Simulation summary

Within r2SCAN+rVV10, the band of the skeletal bend at Hf bonded to seven O (mixed with the Mo-C stretch of C bonded to Mo and O; one mode per cell) at the reacting site after the step Mo(CO)6 → Mo(CO)5* + CO on hydroxylated m-HfO2(-111) surface (OH coverage: 2.3 nm⁻² terminal, 2.3 nm⁻² bridging) (cell covering 1.3 square nanometres) (remark: the product may have lower forms) is found to have a fraction of the band's vibrational character from the assigned motion of 26 %.

Within r2SCAN+rVV10, the band of the Si-C stretch of CH3 bonded to Si (mixed with the motion of the slab's own bonds; one mode per cell) at the reacting site after the step O-H* + SiMe3Cl → O-SiMe3* + HCl on a-SiO2 terminated by OH at an areal density of 4.1 nm⁻² (cell covering 1.5 square nanometres) (remark: one small patch, and a learned potential made the glass; the product may have lower forms; less sure, as it couples to atoms that were held) is found to have a fraction of the band's vibrational character from the assigned motion of 19 %.

Within r2SCAN+rVV10, the band of the bend of GeH bonded to B, Ge and two Si (2 modes per cell) at the reacting site after the step BH3(g) → BH2* + H* (at the two atoms of one dimer (bare Ge and bare Ge)) on adsorbate-free Si(001)-(2x1) (cell covering 2.4 square nanometres) (remark: the product may have lower forms) is found to have a fraction of the band's vibrational character from the assigned motion of 72 %.

Within r2SCAN+rVV10, the band of the bend of NH bonded to two Si (mixed with the umbrella of CH3 bonded to Si; one mode per cell) at the reacting site after the step N-H* + SiMe3(NMe2) → N-SiMe2(NMe2)* + CH4 on (0001)-oriented β-Si3N4 with 6.0 NH2 and 6.0 NH surface species per nm² (cell covering 1.5 square nanometres) (remark: the product may have lower forms) is found to have a fraction of the band's vibrational character from the assigned motion of 62 %.

Within r2SCAN+rVV10, the band of the Al-O stretch of OH bonded to two Al and Hf (mixed with the skeletal bend at Al bonded to six O; motion of the slab's own bonds; one mode per cell) at the reacting site after the step O-H* + HfI4 → O-HfI3* + HI on hydroxylated α-Al2O3(0001), with 15.3 bridging OH per nm² (1.4 nm² cell) (remark: the product may have lower forms; less sure, as it couples to atoms that were held) is found to have a fraction of the band's vibrational character from the assigned motion of 34 %.

The band of the rock of CH3 bonded to N (the 2nd highest in wavenumber of 3 such; one mode per cell) at the reacting site before the step NMe2* + H* → HNMe2 (earlier: HNMe2 dissociates at a bond to H) on bare (0001)-oriented Ru (cell covering 1.0 square nanometres) was studied in r2SCAN+rVV10, where its fraction of the band's vibrational character from the assigned motion equals 75 %.